Calculated properties

Crystal & Symmetry & Functional & Conduction-band effective mass [mₑ] \\
\hline
tetragonal ordered SrZr₀.₅Hf₀.₅O₃ & P4mm & r2SCAN+rVV10 & 0.58 \\